DFT results

r²SCAN predicts that Ru₁₀Nb₃Zr₃B₄ in No. 38 has a mean Bader charge (Zr) of 1.71 e, a mean Bader charge (Nb) of 1.28 e, a mean Bader charge (Ru) of -0.76 e and a mean Bader charge (B) of -0.34 e.

r²SCAN gives AuIrBa₂C in No. 123 a reflectance (450 nm) of 29 %, a reflectance (550 nm) of 42 %, a reflectance (633 nm) of 46 % and a reflectance (650 nm) of 46 %.